r2SCAN+rVV10//rev-vdW-DF2 run on reaction Ru(Me-amd)2(CO)2* → Ru(Me-amd)(CO)2* + Me-amd* on Ru(0001) precovered with 12.6 Si per nm², 1.59 nm² cell, Me-amd: N,N'-dimethylacetamidinate (remark: the same calculation in rev-vdW-DF2 missed its lab check on clean surfaces' barriers; the layer has a lower arrangement that the search missed; the surface itself rearranges; the search may have missed a lower arrangement of the layer; the path may rise further; only an estimate, as no saddle converged) finished: transition-state level on the energy profile, with the gas-phase reactant as zero = -1.00 eV
rev-vdW-DF2 run on dissociation of adsorbed CH3OH to adsorbed CH2OH and H on Mo(321) with 1.8 preadsorbed acetylacetonate ligands per nm², 1.67 nm² cell, acac: acetylacetonate (remark: this method missed its lab check on clean surfaces' barriers; the layer has a lower arrangement that the search missed; any barrier to entering the layer is left out) finished: transition-state level on the energy profile, with the gas-phase reactant as zero = -0.35 eV